At the HSE06 level, cubic CaCd$_{3}$O$_{4}$ (Pm$\bar{3}$m, no. 221) (remark: doubtful: it includes the strain energy of another functional's geometry) shows a formation energy referenced to the Fm$\bar{3}$m phases of CaO and CdO of -14 meV per atom.